Calculated properties

HgGaSSe, sheet by BLYP => density of states within about 0.2 eV of the Fermi level 0.577 states/eV per atom